First-principles data

## Zr$_{2}$Ti$_{5}$Co$_{2}$Pd in P4/mbm
r2SCAN results
field gradient Vzz (Zr): -5.93 ×10²¹ V/m²
field gradient's asymmetry (Zr): 0.51
quadrupole coupling size (Zr): 25.2 MHz
highest NQR line (Zr): 7.24 MHz
field gradient Vzz (Co): 8.30 ×10²¹ V/m²
field gradient's asymmetry (Co): 0.24

## Ca$_{3}$IrC$_{4}$ in C2/m
r2SCAN results
reflectance (450 nm): 34 %
reflectance (550 nm): 29 %
reflectance (633 nm): 32 %
reflectance (650 nm): 32 %

## SnAsTe$_{3}$ in P2$_{1}$/m
HSE06 results
calculated band gap: 0.00 eV

## AuAlTe$_{2}$ in P1
r2SCAN+rVV10 results
electrons per atom (filled shells, Au 5d): 9.7
band centre from the valence band top (filled shells, Au 5d): -4.28 eV
electrons per atom (filled shells, Al 3p): 1.9
electrons per atom (filled shells, Te 5s): 1.8
band centre from the valence band top (filled shells, Te 5s): -11.19 eV
electrons per atom (filled shells, Te 5p): 4.4

## TiCoIrGa in F$\bar{4}$3m
r2SCAN results
absorption of a small sphere in water (400 to 700 nm): 6.5 μm²/μm³
absorption of a small sphere in water (700 to 1350 nm): 4.4 μm²/μm³

## magnesium silicide (Mg$_{2}$Si) in Fm$\bar{3}$m
r2SCAN results
distance to the next valence band: 0.00 eV

## Na$_{2}$CuMnO$_{4}$ in P2/m
r2SCAN+U shifted to the HSE06 gap results
refractive index at long wavelengths: 2.16
electronic permittivity: 4.66
refractive index at 589 nm: 2.54
birefringence at long wavelengths: 0.660
birefringence at 589 nm: 0.739
onset of direct absorption at 1 per μm: 2.01 eV

## NbRu$_{6}$In$_{5}$ in Cmmm
r2SCAN results
plasma frequency: 4.11 eV
rms Fermi velocity: 4.23 ×10⁵ m/s
resistivity times mean free path: 13.4 ×10⁻¹⁶ Ω m²
lowest plasma frequency: 3.66 eV
highest plasma frequency: 4.73 eV
resistivity times mean free path along best axis: 10.7 ×10⁻¹⁶ Ω m²

## Ca$_{4}$Au$_{3}$In in Pmmm
r2SCAN results
reflectance (450 nm): 38 %
reflectance (550 nm): 58 %
reflectance (633 nm): 75 %
reflectance (650 nm): 77 %

## K3Pm2YSe6 in C2/m
r2SCAN+rVV10 results
nearest neighbours (Y–Se): 2.89 Å
nearest neighbours (Pm–Se): 2.95 Å
nearest neighbours (K–Se): 3.27 Å

## KSr$_{2}$BiF$_{8}$ in I4/mmm
r2SCAN results
quadrupole coupling size (Sr): 5.87 MHz
highest NQR line (Sr): 0.979 MHz
field gradient Vzz (Bi): -3.28 ×10²¹ V/m²
field gradient's asymmetry (Bi): 0.00
quadrupole coupling size (Bi): 33.5 MHz
highest NQR line (Bi): 5.58 MHz

## Ni$_{2}$HfSn in P6$_{3}$/mmc
r2SCAN results
permittivity at 633 nm (ε1): 6.9
permittivity at 633 nm (ε2): 15

## La$_{6}$N$_{5}$ in C2/m
r2SCAN results
mean Bader basin volume (La): 22.7 Å³
mean Bader basin volume (N): 16.8 Å³

## CsCl-type ErAu
r2SCAN results
electrons per atom (filled shells, Er 5d): 2.2
band centre from the Fermi level (filled shells, Er 5d): -2.84 eV
electrons per atom (filled shells, Au 5d): 9.6
band centre from the Fermi level (filled shells, Au 5d): -5.18 eV

## La$_{3}$YTe$_{6}$ in Pnnm
r2SCAN+rVV10 results
volume: 33.6 Å³/atom

## PdAs$_{2}$F$_{8}$ in C2/m
r2SCAN+rVV10 results
electron mass (along b): 0.82 m_e
electron mass (along a): 1.9 m_e

## LaGdTl$_{6}$ in P4/mmm
r2SCAN results
quadrupole coupling size (Gd): 53.4 MHz
highest NQR line (Gd): 26.7 MHz

## NaPd(SO$_{4}$)$_{2}$ in C2/m
r2SCAN results
Curie Weiss temperature: -35 K

## Na$_{3}$Cu(AsO$_{4}$)(CO$_{3}$) in P2$_{1}$/m
r2SCAN+U results
net moment: 0.00 μB/atom

## Ti2NiRu in P4/mmm
r2SCAN results
elastic constant (C11): 330 GPa
elastic constant (C12): 133 GPa
elastic constant (C13): 137 GPa
elastic constant (C33): 283 GPa
elastic constant (C44): 77.8 GPa
elastic constant (C66): 78.4 GPa

## SrZn$_{2}$MnF$_{8}$ in I$\bar{4}$
r2SCAN+U results
elastic constant (C11): 122 GPa
elastic constant (C12): 69.9 GPa
elastic constant (C13): 56.1 GPa
elastic constant (C33): 108 GPa
elastic constant (C44): 16.5 GPa
elastic constant (C66): 8.1 GPa

## ZrNbMo$_{2}$ in P4/mmm
r2SCAN results
elastic constant (C11): 280 GPa
elastic constant (C12): 146 GPa
elastic constant (C13): 127 GPa
elastic constant (C33): 268 GPa
elastic constant (C44): 24.3 GPa
elastic constant (C66): 22.6 GPa

## Ca$_{2}$FePt$_{3}$Si$_{4}$ in P$\bar{4}$m2
r2SCAN results
elastic constant (C11): 190 GPa
elastic constant (C12): 73.1 GPa
elastic constant (C13): 107 GPa
elastic constant (C33): 185 GPa
elastic constant (C44): 57.6 GPa
elastic constant (C66): 32.1 GPa

## ZnGa2S4 in P-42m
r2SCAN results
gap slope with pressure: 79.0 meV/GPa
calculated gap slope with log volume: -4.58 eV
calculated least direct gap slope with log volume: -4.58 eV
hydrostatic bulk modulus: 58.0 GPa

## SrSn4 in Imma
r2SCAN results
colour CIELAB (L*): 89
colour CIELAB (a*): -1
colour CIELAB (b*): 2
colour CIELAB (C*): 2

## YScFe4 in F-43m
r2SCAN results
site moments (Y): -0.52 μB
site moments (Sc): -0.80 μB
site moments (Fe): 2.54 μB

## Cu$_{2}$ZnSnSe$_{3}$S in P1, Mössbauer hyperfine parameters of 119Sn
r2SCAN results
isomer shift against CaSnO3 or SnO2 (Sn): 1.85 mm/s
quadrupole splitting (Sn): -0.14 mm/s
field gradient Vzz (Sn): 1.69 ×10²¹ V/m²
field gradient's asymmetry (Sn): 0.12

## Sr$_{4}$Ga$_{2}$O$_{7}$ in P2$_{1}$/c
r2SCAN shifted to the HSE06 gap results
refractive index at 589 nm (at 33° from a): 1.82
refractive index at 589 nm (at 41° from c): 1.82
refractive index at 589 nm (along b): 1.83

## YRhGa6 in P4/mmm
r2SCAN results
interband ε2 (3 eV): 17
interband ε2 (5 eV): 8.5

## K$_{3}$CePa$_{3}$Se$_{8}$ in R$\bar{3}$m
r2SCAN+rVV10 results
mean Bader basin volume (K): 21.8 Å³
mean Bader basin volume (Ce): 21.2 Å³
mean Bader basin volume (Pa): 22.4 Å³
mean Bader basin volume (Se): 38.9 Å³

## SrPdCu$_{2}$ in Pmmn
r2SCAN results
mean Bader basin volume (Sr): 20.3 Å³
mean Bader basin volume (Pd): 25.5 Å³
mean Bader basin volume (Cu): 17.4 Å³

## delta-thulium(III) sulfide in P2$_{1}$/m
r2SCAN results
mean electron mass: 0.61 m_e